Calculated properties

When CaAu2F12 in P-4m2 is calculated with r²SCAN+rVV10, the ρ is 4.70 g/cm³, the decomposition energy ΔEd (compound minus competing phases) is 34 meV/atom and the cohesive energy (E_coh) is 3.03 eV/atom.